According to DFT-r2SCAN, the (100) surface plane of SnHfO₄ (space group Cmmm) (thickness t = 13.5 Å) has a mean distance to the nearest neighbour of 2.020 Å, a distance between the film's outermost nuclei of 12.91 Å and a shortest distance between two atoms of 1.953 Å.
At the DFT-PBEsol level, a neutral B interstitial in Al2GaBNP3 (space group Amm2) (32-atom cell, from the pure elements) shows a defect formation energy of 2.28 eV.
At the DFT-PBEsol level, AlInCu₂O₄ (space group P3̄m1) (remark: doubtful) shows a bulk modulus of 151 GPa.
According to DFT-PBE, the (110) surface of zinc-blende InP (space group F-43m) (4.2 Å film) has an ionization energy of 5.41 eV. In experiments on it, the ionisation energy is 5.69 eV (zincblende, (110) face, 300 K, photoemission).
According to DFT-r2SCAN, the (010) surface plane of m-hafnium dioxide (thickness t = 7.7 Å) has an electron affinity of 1.53 eV. Experimentally, HfO2 (phase not stated) has an electron affinity of 2.5 eV.
At the DFT (LDA) level, the (001) surface of MnP-type NiSi (space group Pnma) (8.3 Å film) shows a density of states within about 0.2 eV of the Fermi level of 0.499 states/eV per atom.
According to DFT-r2SCAN, a sheet of AlCl3 has an ionization energy of 8.29 eV.
According to DFT-PBEsol, the (110) surface plane of MoWSi₄ (space group Cmme) (thickness t = 5.9 Å) has a surface energy of 2.75 J/m2.
At the DFT-PBE level, the (010) surface plane of Mo₂WTa (space group Cmm2) (thickness t = 4.6 Å) shows a calculated band gap of 0.00 eV.
According to HSE06@PBE, a (110)-oriented film of zirconium(IV) silicate (ZrSiO₄) (roughly 9 Å in thickness, outermost O sites occupied by Se) has an electron affinity of 3.36 eV.
At the DFT-r2SCAN level, neutral Va_Ge in MoW₂Ge₂Si₄ (space group Fmm2) (27-atom host supercell) shows a density of states within about 0.4 eV of the Fermi level of 0.360 states/eV per atom.
According to PET-OMat-S (machine-learned potential), the (100) surface plane of Al₅Ni₂ (space group C2/m) (thickness t = 4.4 Å) has a surface energy of 1.10 J/m2.
According to DFT (LDA), a freestanding sheet of Hf₃S₄Se₂ (space group C2/m) (number of layers: 2) has an ionization energy of 6.00 eV.
According to DFT-PBEsol, neutral Liᵢ in BiSc₂O₄Cl (space group P4/mmm) (32-atom host supercell) (remark: doubtful) has a net spin moment of the cell of 0.234 μB and a largest spin moment on one atom of 0.016 μB.
At the DFT-PBE level, LaLuN2 (space group P4/mmm) shows a calculated band gap of 0.00 eV.
At the DFT-PBEsol level, Pd₄Si₃Ge (space group Pm) shows a mean distance from Si to its 8 nearest neighbours of 2.580 Å and a mean distance from Ge to its 8 nearest neighbours of 2.618 Å.